rev-vdW-DF2 predicts that N(CH₃)₂ on the (321) surface of molybdenum (remark: this method missed its lab check) has a formation energy (gas-phase references: CH₄, NH₃, H₂) of 0.02 eV.
optB88-vdW//rev-vdW-DF2 predicts that CH3NC adsorbed on Si-terminated C49-TiSi2(021) (axes a < c < b) (remark: the same calculation in rev-vdW-DF2 missed its lab check) has a formation energy (gas-phase references: CH₄, NH₃, H₂) of 2.33 eV.
optB88-vdW//rev-vdW-DF2 predicts that CH3C(C)CH3 adsorbed on Rh(111) (remark: the same calculation in rev-vdW-DF2 missed its lab check) has a ΔE_form (ref. CH₄(g) and H₂(g)) of 2.42 eV.
RPBE//rev-vdW-DF2 gives Al(CH3)Br adsorbed on Al/Sc-terminated Al3Sc(111) (remark: the same calculation in rev-vdW-DF2 missed its lab check) a formation energy referenced to solid Al and gas-phase HBr, CH₄ and H₂ of -1.15 eV.